When one NH3 molecule in a-GeO2 (at rest in the lowest-energy site of one cell, centered 2.45 Å from the nearest atom of the pristine glass, shortest contact H–O 1.96 Å) is calculated with r²SCAN+rVV10 (remark: a learned potential made the glass), the atoms-in-molecules (AIM) net molecular charge is 0.17 e, the longest molecular bond length is 1.030 Å, the largest shift in position of a host atom is 0.39 Å and the glass strain energy is 0.91 eV. When a W-for-Hf substitution in polar orthorhombic HfO2 (Pca21) (μ_tot(q = +1) = 1 μB, μ_tot(q = 0) = 2 μB) is calculated with HISS (remark: this method missed its lab check), the (+1/0) thermodynamic transition level above the valence band edge is 3.86 eV and the (+1/0) thermodynamic transition level below the conduction band edge is 3.11 eV. We ran DFT (r2SCAN) on SiC (F-43m) (under (001)[110] shear, all other stress components relaxed) (remark: this method missed its lab check) and found that its ideal shear strength (ISS) taken as the first peak in true stress is 50.1 GPa and its normalized ideal shear strength τ_max/G is 0.191. When a Zn atom (bonded to 4 O; to 5 O without the defect; 2.54 Å from the defect) at an O vacancy (charge 0; the missing O was bonded to 1 Ga and 3 Zn; nearest metals Ga at 1.4 Å, Zn at 1.7 Å, Zn at 1.8 Å, Zn at 2.5 Å and Zn at 3.5 Å) in amorphous In-Ga-Zn oxide (In:Ga:Zn = 1:3:6) is calculated with DFT (r2SCAN) (remark: not checked against measurements; a learned potential made the glass; with the core hole its sign may differ), the initial-state zinc 1s core-electron binding energy minus its mean value in the film without defects is 0.08 eV and the initial-state chemical shift of the Zn 1s XPS binding energy from the same atom's defect-free value is 0.19 eV. When a Zr atom (bonded to 4 Cl, and to 5 Cu of the surface) of intact adsorbed ZrCl4 on clean Cu(100) surface (surface coverage 0.99 nm⁻²) is calculated with r²SCAN ΔSCF on r²SCAN+rVV10 geometries (remark: its lab check passed, but had no case like this; its calibration, in a metal, may not carry over; less sure for a transition metal in a compound), the Zr 3d5/2 core-level binding energy relative to EF (calibrated against one experimental peak) is 180.55 eV. When an In atom (bonded to 4 O; to 5 O without the defect; 2.02 Å from the defect) at an O vacancy (charge 0; the missing O was bonded to 4 In; nearest metals In at 1.6 Å, In at 1.9 Å, In at 2.0 Å, In at 2.7 Å and In at 3.6 Å) in amorphous In-Ga-Zn oxide (In:Ga:Zn = 4:1:1) is calculated with DFT (r2SCAN) (remark: not checked against measurements; a learned potential made the glass; with the core hole its sign may differ), the initial-state indium 1s core-electron binding energy minus its mean value in the film without defects is 0.72 eV and the initial-state chemical shift of the In 1s XPS binding energy from the same atom's defect-free value is 0.52 eV. We ran RPBE//rev-vdW-DF2 on an adlayer of EtCp on Ir(100) (1.19 nm² cell) (remark: not checked against measurements; a forced packing, past saturation) and found that its average formation energy per adsorbed species at 4.2 per square nanometre, relative to CH4 and H2 in the gas phase is 8.39 eV. We ran hybrid DFT (HSE06) on Mn on Zr's site in monoclinic ZrO2 (P21/c) (charge 0, spin 3/2, about C1 symmetry, nucleus: Zr with 7 O at 2.04 to 2.26 Å, 3.12 Å from the atom with the most spin) and found that its spin-up minus spin-down electron count in the atom's Voronoi cell is 0.003 electrons, its integrated s spin density inside the atomic PAW sphere is 0.002 electrons and its d-projected spin magnetization within the atom's PAW sphere is 0.002 electrons. We ran RPBE on r²SCAN geometries on Rh on Si's site in NiSi2 (Fm-3m) (remark: not checked against measurements; may not be converged with the cell's size) and found that its dissolution energy of Rh with elemental bulk Rh and Si as reference states is -0.77 eV. When the gas-phase oxygen transfer Ru(cymene) + N2O → RuO(cymene) + N2 (cymene: p-cymene) is calculated with r²SCAN-D4//ωB97X-D3(BJ) (ωB97X-V for some structures) (remark: the same calculation in ωB97M-V missed its lab check on activation energies; a lower saddle may exist; a far lower saddle may exist), the ΔH‡(298 K) relative to separated reactants on the singlet surface is -61.5 kJ/mol. When P on Ga's site in zinc-blende GaP (F-43m) (net spin 0 μB at charge 0 and 1 μB at charge -1) is calculated with HISS (remark: such values missed their lab check), the emission bandwidth at 0 K for hole capture by a center of charge -1 is 0.23 eV. We ran LAK on r²SCAN geometries on an O atom (neighbours Zn at 1.90 Å (which has 4 O), In at 2.09 Å (3 O), In at 2.19 Å (6 O); 3.41 Å from the defect) at an O vacancy with one H 3.6 Å away (charge -1; as H on metal; the missing O was bonded to 3 In; the metals nearest to the vacant site are Ga at 1.7 Å, In at 1.7 Å, In at 2.3 Å, In at 3.1 Å and In at 3.1 Å) in amorphous In-Ga-Zn-O (In:Ga:Zn = 3:1:1) (remark: such values missed their lab check; a learned potential made the glass; it may ionize in a larger cell; metals trap two of the electrons, and in HSE06 such forms are almost never as stable as charge +1) and found that its C_Q (e²qQ/h) of ¹⁷O is 4.68 MHz and its quadrupolar asymmetry parameter ηQ is 0.74. When an MFM capacitor at 0 V (ferroelectric: Pca21 Hf0.5Zr0.5O2 (111), both electrodes: Rh (111)) (6 cation planes thick, ordered alloy, fcc Rh strained to fit the film, abrupt single-domain model, polarization counted from cubic fluorite, with 1/2 N added for each outermost cation at its top interface) is calculated with TASK on r²SCAN+rVV10 geometries (remark: not checked against measurements; such voltages were far off in lab checks, mostly with the wrong sign), the V_built-in (top-electrode minus bottom-electrode electron barrier, zero electric displacement) is 0.42 V. When the pre-abstraction complex for Ti(CH3)Cl3 + Cl → Ti(CH2)Cl3 + HCl (gas phase) (S = 1/2) is calculated with r²SCAN-D4//ωB97X-D3(BJ) (remark: not checked against measurements), the enthalpy at 298 K with respect to the infinitely separated reactants is -59.7 kJ/mol. When the elementary step *RhCl(CO)2 + *BH2 → *Rh(CO)2 + *BH2Cl on the Rh(100) surface is calculated with rev-vdW-DF2 (remark: this method missed its lab check; only an estimate, as no saddle converged; further bonds break past the saddle), the energy barrier measured from the isolated adsorbed reactants is 1.13 eV. We ran LAK on r²SCAN geometries on an O atom (bonded to 4 In; 2.66 Å from the defect) at an O vacancy holding one H (charge -1; as H on metal; the missing O was bonded to 1 In, 1 Ga and 1 Zn; nearest metals Zn at 1.7 Å, Ga at 1.7 Å, In at 2.3 Å, In at 2.8 Å and Zn at 3.2 Å) in amorphous In-Ga-Zn-O (In:Ga:Zn = 2:1:3) (remark: such values missed their lab check; a learned potential made the glass; it may ionize in a larger cell; metals trap two of the electrons, and in HSE06 such forms are almost never as stable as charge +1) and found that its C_Q (e²qQ/h) of ¹⁷O is -2.38 MHz. We ran DFT (r2SCAN) on the (100) surface of RuO2 (P42/mnm) (rutile-type structure, 17.9 Å slab, relaxed in the 1×1 cell, cut between atomic planes 0.50 Å apart, with O outermost on both sides, for the outermost O atom) and found that its z − z_bulk (z along the outward surface normal) is 0.09 Å, its in-plane shift Δr∥ from the bulk lattice site is 0.27 Å, its q_Bader is -0.81 e and its nearest O–Ru separation is 1.901 Å. When the removal of one surface atom as MgF2(g) on hydroxylated MgO(111) surface (13.1 bridging OH per nm²) after substitution of 6.6 OH per nm² with F (simulation cell with a 0.92 nm² cross-section parallel to the surface) is calculated with rev-vdW-DF2//r²SCAN+rVV10 (remark: not checked against measurements; an upper bound), the minimum removal energy over the sites sampled, any ligands coming from the surface is 6.40 eV. When interstitial O in amorphous In-Ga-O with an In/Ga atomic ratio of 1/1 (site hosting a peroxo group at defect charge 0, one O having Ga and In neighbors at 1.94 and 2.27 Å respectively, its partner two Ga at 1.89 and 2.07 Å) is calculated with hybrid DFT (HSE06) (remark: a learned potential made the glass; not checked against measurements, and a related check on crystals missed; a single hole may be bound too weakly; one site in one model), the effective correlation energy U is -0.98 eV. When an As vacancy with added 2 H near the interface of Al2O3 on cation-terminated In0.5Ga0.5As(001) (2.0 Å into the In0.5Ga0.5As from interface 1, the upper cation-terminated (001) face of In0.5Ga0.5As against Al2O3) is calculated with DFT (r2SCAN) (remark: one site in one model; includes a wider rearrangement of the stack; not checked against measurements), the energy required to remove 2 H as free atoms, with the charge staying at +1 is 4.60 eV, the energy required to remove 2 H as free atoms, with the charge staying at 0 is 4.51 eV, the energy required to remove 2 H as free atoms, with the charge staying at -1 is 4.60 eV, the Eb relative to 2 isolated H atoms (Eb > 0 if bound), EF at the valence band maximum of In0.5Ga0.5As is 4.60 eV, the Eb(2 H), free-atom reference, positive if bound, EF = E_VBM + Eg/2 of In0.5Ga0.5As is 4.60 eV and the binding energy relative to 2 free H atoms (positive if bound), Fermi level at the CBM of In0.5Ga0.5As is 4.60 eV. We ran rev-vdW-DF2 on the band of the O-H stretch of weakly hydrogen-bonded OH bonded to Si (one mode per cell) at the reacting site after the step O-H* + Ru(EtCp)(dmpd) → O-Ru(dmpd)* + EtCpH (dmpd = 2,4-dimethylpentadienyl) on α-cristobalite SiO2(101) surface with 4.9 single silanol groups per nm² (cell covering 1.6 square nanometres) (remark: the product may have lower forms) and found that its mean bond distance of the stretching bonds is 0.994 Å. When an O atom (neighbours Ga at 1.90 Å (which has 4 O), Zn at 1.99 Å (4 O), Zn at 2.15 Å (5 O), Zn at 2.21 Å (4 O); 2.55 Å from the defect) at an O vacancy (charge 0; the missing O was bonded to 2 Ga and 1 Zn; nearest metals Zn at 1.5 Å, Ga at 1.6 Å, Ga at 2.5 Å, Zn at 3.0 Å and Ga at 3.3 Å) in amorphous oxide of Ga and Zn in the atomic ratio 1:1 (spectral broadening 1 eV, measured ZnO peak used as the energy calibration standard) is calculated with LAK with a full core hole on r²SCAN geometries (remark: not checked against measurements; a learned potential made the glass), the O K-edge XAS peak cross-section (1st of 3 peaks) is 1.12 Mb, the O K-edge absorption cross section at the 2nd of 3 peaks is 1.06 Mb and the O K-edge XAS peak height (absolute cross section, 3rd of 3 peaks) is 0.46 Mb. We ran LAK on r²SCAN geometries on an O atom (neighbours Ga at 1.86 Å (which has 4 O), Ga at 1.95 Å (5 O), Ga at 2.15 Å (5 O); 2.62 Å from the defect) at an O vacancy with one H 3.0 Å away (charge 0; as H on metal; the missing O was bonded to 3 Ga; the metals nearest to the vacant site are Ga at 1.2 Å, Ga at 1.8 Å, Ga at 2.5 Å, Ga at 3.1 Å and Ga at 3.2 Å) in amorphous Ga2O3 (remark: not checked against measurements; a learned potential made the glass; this form is never the stable one in HSE06) and found that its ¹⁷O isotropic hyperfine coupling constant is -50.1 MHz, its smallest-magnitude principal value of the ¹⁷O hyperfine tensor is -36.1 MHz, its intermediate-magnitude principal value of the ¹⁷O hyperfine tensor is -36.6 MHz and its principal ¹⁷O hyperfine coupling constant of largest magnitude is -77.6 MHz. When an In atom (bonded to 6 O at 2.12 to 2.36 Å) in amorphous In-Ga-Zn-O (In:Ga:Zn = 2:3:1) (defect-free, melt-quenched sample 3) is calculated with LAK on r²SCAN geometries (remark: such values missed their lab check, which had only other elements; a learned potential made the glass), the ¹¹⁵In NMR quadrupolar coupling parameter C_Q is 223 MHz.